Calculated properties

indium zinc oxide (amorphous, 1 In per 3 Zn), Zn atom (neighbours O at 1.94, 1.98 and 2.04 Å; nearest metal Zn at 2.82 Å; 1.9 Å from the defect) with the most spin in its sphere at an O vacancy (charge +1; the missing O was bonded to 1 In and 3 Zn; nearest metals Zn at 1.9 Å, Zn at 1.9 Å, Zn at 2.5 Å, In at 2.6 Å and In at 3.3 Å)
functional: LAK on r²SCAN geometries
remark: not checked against measurements; a learned potential made the glass; it may ionize in a larger cell; the isotropic part lacks core polarization; this form is never the stable one in HSE06
isotropic ⁶⁷Zn hyperfine coupling: 238 MHz
principal ⁶⁷Zn hyperfine value (smallest in size): 228 MHz
principal ⁶⁷Zn hyperfine value (middle in size): 231 MHz
principal ⁶⁷Zn hyperfine value (largest in size): 255 MHz

InGaZnO$_4$ quenched into the amorphous state at 3 K ps⁻¹, Zn atom (neighbours O at 1.86, 1.92, 2.06 and 2.08 Å; nearest metal Ga at 2.83 Å; 4.13 Å from the defect) at interstitial H (charge 0; as H on metal; nearest metals In at 2.0 Å, Ga at 2.1 Å, Ga at 2.7 Å, Ga at 2.7 Å and In at 2.8 Å)
functional: HSE06 on r²SCAN geometries
remark: a learned potential made the glass; the structure isn't a minimum in HSE06; the isotropic part lacks core polarization; this form is never the stable one in HSE06
isotropic ⁶⁷Zn hyperfine coupling: -0.2 MHz
principal ⁶⁷Zn hyperfine value (smallest in size): -0.5 MHz
principal ⁶⁷Zn hyperfine value (middle in size): 1.2 MHz
principal ⁶⁷Zn hyperfine value (largest in size): -1.3 MHz

amorphous multicomponent oxide with In, Ga and Zn cations in a mole ratio of 1:4:1, Zn atom (neighbours O at 1.95, 1.97, 2.05 and 2.09 Å; nearest metal Ga at 3.21 Å; 3.27 Å from the defect) at an O vacancy (charge +1; the missing O was bonded to 3 Ga; nearest metals Ga at 1.8 Å, Ga at 2.4 Å, Ga at 2.8 Å, Ga at 2.9 Å and Ga at 3.1 Å)
functional: r²SCAN
remark: not checked against measurements; a learned potential made the glass; the isotropic part lacks core polarization; this form is never the stable one in HSE06
isotropic ⁶⁷Zn hyperfine coupling: 1.3 MHz
principal ⁶⁷Zn hyperfine value (smallest in size): 0.0 MHz
principal ⁶⁷Zn hyperfine value (middle in size): 1.4 MHz
principal ⁶⁷Zn hyperfine value (largest in size): 2.6 MHz

amorphous Ga-Zn oxide (Ga:Zn = 1:5), Zn atom (neighbours O at 1.92, 1.98, 2.01, 2.22 and 2.41 Å; nearest metal Ga at 2.93 Å; 2.65 Å from the defect) at interstitial H (charge 0; as H on metal; nearest metals Zn at 1.8 Å, Zn at 1.8 Å, Zn at 2.7 Å, Zn at 2.9 Å and Zn at 2.9 Å)
functional: LAK on r²SCAN geometries
remark: a learned potential made the glass; the isotropic part lacks core polarization; this form is never the stable one in HSE06
isotropic ⁶⁷Zn hyperfine coupling: -9.1 MHz
principal ⁶⁷Zn hyperfine value (smallest in size): -8.9 MHz
principal ⁶⁷Zn hyperfine value (middle in size): -9.2 MHz
principal ⁶⁷Zn hyperfine value (largest in size): -9.3 MHz

amorphous multicomponent oxide with In, Ga and Zn cations in a mole ratio of 1:1:2, Zn atom (neighbours O at 1.89, 1.93 and 1.94 Å; nearest metal Zn at 2.92 Å; 1.82 Å from the defect) at an O vacancy (charge +1; the missing O was bonded to 1 In, 1 Ga and 2 Zn; nearest metals Zn at 1.8 Å, In at 2.0 Å, Zn at 2.3 Å, Ga at 2.5 Å and Zn at 3.2 Å)
functional: r²SCAN
remark: not checked against measurements; a learned potential made the glass; it may ionize in a larger cell; the isotropic part lacks core polarization; this form is never the stable one in HSE06
isotropic ⁶⁷Zn hyperfine coupling: 145 MHz
principal ⁶⁷Zn hyperfine value (smallest in size): 137 MHz
principal ⁶⁷Zn hyperfine value (middle in size): 139 MHz
principal ⁶⁷Zn hyperfine value (largest in size): 158 MHz

amorphous In-Zn oxide (In:Zn = 1:5), Zn atom (neighbours O at 1.93, 1.93, 2.03 and 2.04 Å; nearest metal Zn at 2.82 Å; 4.08 Å from the defect) at an O vacancy holding two H (charge +1; as two H on metals; the missing O was bonded to 4 Zn; nearest metals Zn at 1.8 Å, Zn at 1.9 Å, Zn at 2.3 Å, Zn at 2.4 Å and Zn at 3.1 Å)
functional: r²SCAN
remark: a learned potential made the glass; the structure isn't a minimum in HSE06; the isotropic part lacks core polarization; this form is never the stable one in HSE06
isotropic ⁶⁷Zn hyperfine coupling: -7.6 MHz
principal ⁶⁷Zn hyperfine value (smallest in size): -3.2 MHz
principal ⁶⁷Zn hyperfine value (middle in size): -9.3 MHz
principal ⁶⁷Zn hyperfine value (largest in size): -10.3 MHz

gallium zinc oxide (amorphous, 1 Ga per 2 Zn), Zn atom (neighbours O at 1.92, 1.93, 1.98 and 2.16 Å; nearest metal Ga at 2.86 Å; 5.1 Å from the defect) at an O vacancy (charge +1; the missing O was bonded to 1 Ga and 3 Zn; nearest metals Ga at 1.6 Å, Zn at 2.3 Å, Zn at 2.4 Å, Zn at 2.5 Å and Ga at 3.5 Å)
functional: LAK on r²SCAN geometries
remark: not checked against measurements; a learned potential made the glass; the isotropic part lacks core polarization; this form is never the stable one in HSE06
isotropic ⁶⁷Zn hyperfine coupling: 9.1 MHz
principal ⁶⁷Zn hyperfine value (smallest in size): 8.0 MHz
principal ⁶⁷Zn hyperfine value (middle in size): 8.7 MHz
principal ⁶⁷Zn hyperfine value (largest in size): 10.7 MHz

amorphous multicomponent oxide with In, Ga and Zn cations in a mole ratio of 1:3:2, Zn atom (neighbours O at 1.88, 1.94, 1.95 and 2.36 Å; nearest metal Ga at 2.96 Å; 4.4 Å from the defect) at an O vacancy (charge +1; the missing O was bonded to 3 Ga; nearest metals Ga at 1.9 Å, Ga at 1.9 Å, Ga at 2.1 Å, Ga at 3.5 Å and Ga at 3.6 Å)
functional: HSE06 on r²SCAN geometries
remark: not checked against measurements; a learned potential made the glass; the isotropic part lacks core polarization; this form is never the stable one in HSE06
isotropic ⁶⁷Zn hyperfine coupling: 17.0 MHz
principal ⁶⁷Zn hyperfine value (smallest in size): 16.2 MHz
principal ⁶⁷Zn hyperfine value (middle in size): 16.8 MHz
principal ⁶⁷Zn hyperfine value (largest in size): 18.0 MHz

gallium zinc oxide (amorphous, 1 Ga per 1 Zn), Zn atom (neighbours O at 1.96, 1.97, 1.98 and 2.01 Å; nearest metal Zn at 2.75 Å; 4.77 Å from the defect) at an O vacancy (charge +1; the missing O was bonded to 2 Ga and 2 Zn; nearest metals Ga at 1.8 Å, Ga at 1.8 Å, Zn at 2.3 Å, Zn at 2.4 Å and Zn at 3.5 Å)
functional: HSE06 on r²SCAN geometries
remark: not checked against measurements; a learned potential made the glass; the isotropic part lacks core polarization; this form is never the stable one in HSE06
isotropic ⁶⁷Zn hyperfine coupling: 10.9 MHz
principal ⁶⁷Zn hyperfine value (smallest in size): 10.3 MHz
principal ⁶⁷Zn hyperfine value (middle in size): 10.5 MHz
principal ⁶⁷Zn hyperfine value (largest in size): 11.9 MHz

amorphous In-Ga-Zn oxide (In:Ga:Zn = 3:1:1), Zn atom (neighbours O at 2.03, 2.03, 2.04 and 2.09 Å; nearest metal Zn at 3.14 Å; 4.59 Å from the defect) at an O vacancy (charge +1; the missing O was bonded to 2 In and 1 Ga; nearest metals Ga at 1.8 Å, In at 2.0 Å, In at 2.9 Å, In at 3.3 Å and Zn at 3.3 Å)
functional: LAK on r²SCAN geometries
remark: not checked against measurements; a learned potential made the glass; the isotropic part lacks core polarization; this form is never the stable one in HSE06
isotropic ⁶⁷Zn hyperfine coupling: 37.7 MHz
principal ⁶⁷Zn hyperfine value (smallest in size): 36.1 MHz
principal ⁶⁷Zn hyperfine value (middle in size): 36.5 MHz
principal ⁶⁷Zn hyperfine value (largest in size): 40.5 MHz

amorphous multicomponent oxide with In, Ga and Zn cations in a mole ratio of 5:1:6, Zn atom (neighbours O at 1.89, 1.96 and 2.06 Å; H at 1.63 Å; nearest metal Zn at 2.79 Å; 1.63 Å from the defect) at interstitial H (charge 0; as H on metal; nearest metals Zn at 1.6 Å, Zn at 1.8 Å, Zn at 2.4 Å, Zn at 3.2 Å and Zn at 3.3 Å)
functional: r²SCAN
remark: a learned potential made the glass; the structure isn't a minimum in HSE06; the isotropic part lacks core polarization; this form is never the stable one in HSE06
isotropic ⁶⁷Zn hyperfine coupling: 27.5 MHz
principal ⁶⁷Zn hyperfine value (smallest in size): 18.7 MHz
principal ⁶⁷Zn hyperfine value (middle in size): 22.7 MHz
principal ⁶⁷Zn hyperfine value (largest in size): 41.2 MHz

indium zinc oxide (amorphous, 1 In per 2 Zn), Zn atom (neighbours O at 1.92, 1.94, 2.06 and 2.09 Å; H at 1.94 Å; nearest metal Zn at 2.71 Å; 1.94 Å from the defect) at interstitial H (charge 0; as H on metal; nearest metals Zn at 1.8 Å, Zn at 1.8 Å, Zn at 1.9 Å, Zn at 2.8 Å and In at 3.2 Å)
functional: LAK on r²SCAN geometries
remark: a learned potential made the glass; the isotropic part lacks core polarization; this form is never the stable one in HSE06
isotropic ⁶⁷Zn hyperfine coupling: -15.2 MHz
principal ⁶⁷Zn hyperfine value (smallest in size): -8.5 MHz
principal ⁶⁷Zn hyperfine value (middle in size): -17.2 MHz
principal ⁶⁷Zn hyperfine value (largest in size): -19.8 MHz

amorphous In-Ga-Zn oxide (In:Ga:Zn = 1:3:6), Zn atom (neighbours O at 1.93, 1.95, 2.01 and 2.07 Å; nearest metal Zn at 3.09 Å; 4.46 Å from the defect) at an O vacancy (charge +1; the missing O was bonded to 1 In, 1 Ga and 2 Zn; nearest metals Ga at 1.8 Å, In at 2.0 Å, Zn at 2.1 Å, Zn at 2.1 Å and Zn at 3.5 Å)
functional: LAK on r²SCAN geometries
remark: not checked against measurements; a learned potential made the glass; the isotropic part lacks core polarization; this form is never the stable one in HSE06
isotropic ⁶⁷Zn hyperfine coupling: 13.3 MHz
principal ⁶⁷Zn hyperfine value (smallest in size): 12.2 MHz
principal ⁶⁷Zn hyperfine value (middle in size): 12.4 MHz
principal ⁶⁷Zn hyperfine value (largest in size): 15.4 MHz

amorphous In-Ga-Zn oxide (In:Ga:Zn = 1:2:1), Zn atom (neighbours O at 1.96, 2.00 and 2.09 Å; H at 1.64 Å; nearest metal Zn at 2.81 Å; 1.64 Å from the defect) at an O vacancy holding one H (charge 0; as H on metal; the missing O was bonded to 1 In and 2 Zn; nearest metals Zn at 1.8 Å, Zn at 1.8 Å, In at 2.6 Å, Ga at 3.3 Å and Ga at 3.7 Å)
functional: LAK on r²SCAN geometries
remark: not checked against measurements; a learned potential made the glass; the isotropic part lacks core polarization; this form is never the stable one in HSE06
isotropic ⁶⁷Zn hyperfine coupling: 47.8 MHz
principal ⁶⁷Zn hyperfine value (smallest in size): 45.7 MHz
principal ⁶⁷Zn hyperfine value (middle in size): 46.2 MHz
principal ⁶⁷Zn hyperfine value (largest in size): 51.5 MHz

amorphous multicomponent oxide with In, Ga and Zn cations in a mole ratio of 2:3:1, Zn atom (neighbours O at 1.87, 1.93 and 1.99 Å; nearest metal Ga at 3.06 Å; 2.1 Å from the defect) at an O vacancy holding one H (charge 0; as H on metal; the missing O was bonded to 2 Ga and 1 Zn; nearest metals Zn at 2.1 Å, In at 2.1 Å, In at 2.5 Å, Ga at 3.2 Å and Ga at 3.6 Å)
functional: r²SCAN
remark: not checked against measurements; a learned potential made the glass; the isotropic part lacks core polarization; this form is never the stable one in HSE06
isotropic ⁶⁷Zn hyperfine coupling: 26.3 MHz
principal ⁶⁷Zn hyperfine value (smallest in size): 20.9 MHz
principal ⁶⁷Zn hyperfine value (middle in size): 24.7 MHz
principal ⁶⁷Zn hyperfine value (largest in size): 33.3 MHz

amorphous In-Zn oxide (In:Zn = 1:1), Zn atom (neighbours O at 1.93, 1.95 and 1.97 Å; nearest metal Zn at 2.74 Å; 1.89 Å from the defect) at an O vacancy (charge +1; the missing O was bonded to 1 In and 2 Zn; nearest metals Zn at 1.7 Å, Zn at 1.9 Å, In at 2.1 Å, Zn at 3.4 Å and Zn at 3.5 Å)
functional: LAK on r²SCAN geometries
remark: not checked against measurements; a learned potential made the glass; the isotropic part lacks core polarization; this form is never the stable one in HSE06
isotropic ⁶⁷Zn hyperfine coupling: 100 MHz
principal ⁶⁷Zn hyperfine value (smallest in size): 92.0 MHz
principal ⁶⁷Zn hyperfine value (middle in size): 93.0 MHz
principal ⁶⁷Zn hyperfine value (largest in size): 115 MHz

amorphous multicomponent oxide with In, Ga and Zn cations in a mole ratio of 1:1:4, Zn atom (neighbours O at 1.92, 1.93, 2.02 and 2.04 Å; nearest metal Ga at 2.88 Å; 2.36 Å from the defect) at interstitial H (charge 0; as H on metal; nearest metals Zn at 1.8 Å, Zn at 2.1 Å, Ga at 2.4 Å, Zn at 2.4 Å and Zn at 2.9 Å)
functional: r²SCAN
remark: a learned potential made the glass; the isotropic part lacks core polarization; this form is never the stable one in HSE06
isotropic ⁶⁷Zn hyperfine coupling: -10.8 MHz
principal ⁶⁷Zn hyperfine value (smallest in size): -10.2 MHz
principal ⁶⁷Zn hyperfine value (middle in size): -10.6 MHz
principal ⁶⁷Zn hyperfine value (largest in size): -11.6 MHz

amorphous In-Ga-Zn oxide (In:Ga:Zn = 5:1:3), metal with the most spin at an O vacancy (charge +1)
functional: r²SCAN
remark: not checked against measurements; a learned potential made the glass; the isotropic part lacks core polarization; such forms are almost never the stable ones; most sites may ionize in a larger cell
isotropic ⁶⁷Zn hyperfine coupling (mean over 4 sites where that is Zn): 310 MHz
isotropic ⁶⁷Zn hyperfine coupling (lowest of 4 sites where that is Zn): 239 MHz
isotropic ⁶⁷Zn hyperfine coupling (highest of 4 sites where that is Zn): 386 MHz
scatter (1σ) of the isotropic ⁶⁷Zn hyperfine coupling (over 4 sites where that is Zn): 78 MHz

gallium zinc oxide (amorphous, 5 Ga per 1 Zn), Zn atom (neighbours O at 1.89, 1.91 and 1.93 Å; nearest metal Ga at 2.97 Å; 2.3 Å from the defect) at an O vacancy (charge +1; the missing O was bonded to 1 Ga and 2 Zn; nearest metals Ga at 1.9 Å, Zn at 2.3 Å, Zn at 2.5 Å, Ga at 3.3 Å and Ga at 3.5 Å)
functional: LAK on r²SCAN geometries
remark: not checked against measurements; a learned potential made the glass; the isotropic part lacks core polarization; this form is never the stable one in HSE06
isotropic ⁶⁷Zn hyperfine coupling: 19.4 MHz
principal ⁶⁷Zn hyperfine value (smallest in size): 16.1 MHz
principal ⁶⁷Zn hyperfine value (middle in size): 16.4 MHz
principal ⁶⁷Zn hyperfine value (largest in size): 25.6 MHz